DFT results

## RbTiPBr₂ (112̄0) (P6̄m2), film thickness 4.2 Å
DFT (PBEsol) results
average nearest-neighbour interatomic distance: 2.550 Å
height difference between the highest and lowest nuclei in the film: 5.120 Å
shortest interatomic contact: 2.252 Å

## Hf₂Ti₂CN (010) (Cmmm), film thickness 15.3 Å
DFT (PBE) results
average nearest-neighbour interatomic distance: 2.155 Å
height difference between the highest and lowest nuclei in the film: 14.40 Å
shortest interatomic contact: 2.109 Å

## ordered Hf₀.₅Zr₀.₅O₂, slab model of the (001) surface, ~7 Å thick ({100} of the parent tetragonal lattice), outermost O replaced by S
DFT (PBEsol) results
average nearest-neighbour interatomic distance: 2.171 Å
thickness d from the bottommost to the topmost atom: 7.377 Å
minimum distance d_min from a substitution site to any atom in the rest of the slab: 2.525 Å

## In₃NPAs (100) (Imm2), film thickness 4.0 Å
DFT (PBEsol) results
average nearest-neighbour interatomic distance: 2.305 Å
height difference between the highest and lowest nuclei in the film: 4.470 Å
shortest interatomic contact: 2.058 Å

## ordered Cd₀.₅Hg₀.₅S (112̄0) (R3m), film thickness 4.2 Å
DFT (PBE) results
average nearest-neighbour interatomic distance: 2.485 Å
height difference between the highest and lowest nuclei in the film: 2.497 Å
shortest interatomic contact: 2.478 Å

## Mg4ZnO5 (C2/m), (100) surface, 8.6 Å film
r2SCAN meta-GGA results
average nearest-neighbour interatomic distance: 1.957 Å
height difference between the highest and lowest nuclei in the film: 7.667 Å
shortest interatomic contact: 1.863 Å

## hcp Ni (P63/mmc), (0001) surface, 6.1 Å film
DFT (PBE) results
average nearest-neighbour interatomic distance: 2.471 Å
height difference between the highest and lowest nuclei in the film: 4.027 Å
shortest interatomic contact: 2.471 Å

## GeSc₂Se₂Te₂ (010) (Imm2), film thickness 14.2 Å
DFT (PBEsol) results
average nearest-neighbour interatomic distance: 2.671 Å
height difference between the highest and lowest nuclei in the film: 11.92 Å
shortest interatomic contact: 2.568 Å

## Ga₂NAs (112̄0) (R3m), film thickness 7.2 Å
DFT (PBEsol) results
average nearest-neighbour interatomic distance: 2.039 Å
height difference between the highest and lowest nuclei in the film: 6.386 Å
shortest interatomic contact: 1.879 Å

## monoclinic cobalt monogermanide (100) (C2/m), film thickness 11.6 Å
DFT (PBE) results
average nearest-neighbour interatomic distance: 2.371 Å
height difference between the highest and lowest nuclei in the film: 10.21 Å
shortest interatomic contact: 2.304 Å

## α-nickel(II) sulfide (101̄0), film thickness 5.9 Å
DFT (PBEsol) results
average nearest-neighbour interatomic distance: 2.272 Å
height difference between the highest and lowest nuclei in the film: 4.682 Å
shortest interatomic contact: 2.252 Å

## AgBiO₂ (010) (C2/m), film thickness 3.5 Å
DFT (PBEsol) results
average nearest-neighbour interatomic distance: 2.027 Å
height difference between the highest and lowest nuclei in the film: 1.502 Å
shortest interatomic contact: 1.999 Å

## beta-beryllium oxide (001), film thickness 4.0 Å
DFT (PBEsol) results
average nearest-neighbour interatomic distance: 1.577 Å
height difference between the highest and lowest nuclei in the film: 2.664 Å
shortest interatomic contact: 1.568 Å

## BaMgGe (P4/nmm), (100) surface, 4.6 Å film
DFT (PBEsol) results
average nearest-neighbour interatomic distance: 2.852 Å
height difference between the highest and lowest nuclei in the film: 3.501 Å
shortest interatomic contact: 2.695 Å

## quartz-type germanium dioxide (0001), film thickness 9.6 Å
DFT (PBE) results
average nearest-neighbour interatomic distance: 1.757 Å
height difference between the highest and lowest nuclei in the film: 7.150 Å
shortest interatomic contact: 1.749 Å

## Sn₃S₂Se₄ (C2/m), 2D sheet, 1L
r2SCAN+D3(BJ) results
average nearest-neighbour interatomic distance: 2.641 Å
thickness d from the bottommost to the topmost atom: 3.207 Å
unit-cell edge length a: 3.769 Å
cell parameter along the b axis: 19.54 Å

## SbGaSe₂Te (Cm), 2D sheet, 2-layer-thick film
r2SCAN+D3(BJ) results
average nearest-neighbour interatomic distance: 2.700 Å
thickness d from the bottommost to the topmost atom: 16.17 Å
average spacing between neighboring layers: 9.618 Å

## Co (Fm-3m), (110) surface, 7.3 Å film
DFT (PBEsol) results
average nearest-neighbour interatomic distance: 2.345 Å
height difference between the highest and lowest nuclei in the film: 5.879 Å
shortest interatomic contact: 2.333 Å

## AlAs, (001) film, about 8 Å thick, with In for the outermost Al
DFT (PBEsol) results
average nearest-neighbour interatomic distance: 2.628 Å
thickness d from the bottommost to the topmost atom: 5.531 Å
minimum distance d_min from a substitution site to any atom in the rest of the slab: 2.628 Å

## bcc Fe (Im-3m), (111) surface, 11.3 Å film
DFT (PBEsol) results
average nearest-neighbour interatomic distance: 2.362 Å
height difference between the highest and lowest nuclei in the film: 10.25 Å
shortest interatomic contact: 2.315 Å

## ordered Ga₀.₅Al₀.₅N (112̄0) (R3̄m), film thickness 7.4 Å
DFT (PBE) results
average nearest-neighbour interatomic distance: 1.994 Å
height difference between the highest and lowest nuclei in the film: 5.867 Å
shortest interatomic contact: 1.934 Å

## InSn (C2/m), (010) surface, 10.1 Å film
DFT (PBEsol) results
average nearest-neighbour interatomic distance: 3.165 Å
height difference between the highest and lowest nuclei in the film: 7.958 Å
shortest interatomic contact: 3.142 Å

## PdSeS (010) (Pca2₁), film thickness 5.7 Å
DFT (PBEsol) results
average nearest-neighbour interatomic distance: 2.241 Å
height difference between the highest and lowest nuclei in the film: 3.965 Å
shortest interatomic contact: 2.192 Å

## HfSiC₂ (112̄0) (R3m), film thickness 9.9 Å
DFT (PBE) results
average nearest-neighbour interatomic distance: 1.942 Å
height difference between the highest and lowest nuclei in the film: 8.647 Å
shortest interatomic contact: 1.822 Å